Simulation summary

ωB97M-V//ωB97X-D3(BJ) predicts that the gas-phase dissociative electron attachment e⁻ + InMe(OEt) → InMe + OEt⁻ (remark: not checked against measurements) has a thermochemical threshold at 0 K of 0.22 eV.